DFT results

crystal; symmetry; method; E_f [eV/atom]
KLa(SO4)2·H2O; P3221; r2SCAN meta-GGA; -2.03